Computed values

At the rev-vdW-DF2 level, the bond-breaking step MoO2Br2* → MoO2Br* + Br* on oxygen-precovered molybdenum (110), 6.2 O nm⁻² (1.12 nm² of surface per periodic cell) (remark: this method missed its lab check on clean surfaces' barriers; the layer rearranges into a higher form than its reference, and a lower one may exist) shows an energy of the transition state relative to the gas-phase reactant of -3.85 eV and an energy of the transition state less that on the clean surface, both relative to the gas of 1.33 eV. According to RPBE//rev-vdW-DF2, the reaction Ir(acac)3* → Ir(CH3C(O)CC(CH3)O)(acac)2* + H* on Ir(111) precovered with 3.7 NH per nm² (1.61 nm² cell, acac: acetylacetonate) (remark: the layer rearranges into a higher form than its reference, and a lower one may exist; the search may have missed a lower arrangement of the layer; any barrier to entering the layer is left out) has an energy of the transition state relative to the gas-phase reactant of 3.42 eV. At the r2SCAN+rVV10//rev-vdW-DF2 level, cleavage of adsorbed HI into coadsorbed H and I on an Ru(0001) surface with a preexisting I coverage of 5.9 nm⁻² (1.02 nm² of surface per periodic cell) (remark: the same calculation in rev-vdW-DF2 missed its lab check on clean surfaces' barriers; any barrier to entering the layer is left out; the saddle is mainly another motion than the bond's breaking) shows an energy of the transition state relative to the gas-phase reactant of -0.70 eV. According to r2SCAN+rVV10//rev-vdW-DF2, the ligand dissociation step Al(C2H5)2(acac)(ad) → Al(C2H5)2(ad) + acac(ad) on the Al/Ir-terminated (110) face of IrAl (acac: acetylacetonate) (remark: the same calculation in rev-vdW-DF2 missed its lab check; the barrier may be far too high, as the path may not begin at the reactant's lowest pose) has an energy of the transition state relative to the gas-phase reactant of -1.39 eV. At the rev-vdW-DF2 level, the reaction Ti(N(CH3)2)4* → Ti(N(CH3)2)3* + N(CH3)2* on Si-terminated C54-TiSi2(111) precovered with 17.6 Ti per nm² (1.82 nm² of surface per periodic cell) (remark: this method missed its lab check on clean surfaces' barriers; the barrier may be too high, as the path starts above the reactants' lowest state; the program warned about an electronic state) shows an energy of the transition state relative to the gas-phase reactant of -2.98 eV. At the RPBE//rev-vdW-DF2 level, the reaction AlF2I* → AlF2* + I* on Al/Ni-terminated NiAl(110) shows an energy of the transition state relative to the gas-phase reactant of -1.00 eV. At the optB88-vdW//rev-vdW-DF2 level, the reaction HCOOH* → HCOO* + H* on Rh(111) precovered with 9.9 CO per nm² (1.01 nm² cell) (remark: the same calculation in rev-vdW-DF2 missed its lab check on clean surfaces' barriers; the barrier may be too high, as the path starts above the reactants' lowest state; any barrier to entering the layer is left out) shows an energy of the transition state relative to the gas-phase reactant of 0.00 eV. According to r2SCAN+rVV10//rev-vdW-DF2, the reaction SiBr3I* → SiBr2I* + Br* on Si-terminated tetragonal MoSi2(112) (remark: the same calculation in rev-vdW-DF2 missed its lab check) has an energy of the transition state relative to the gas-phase reactant of -0.71 eV.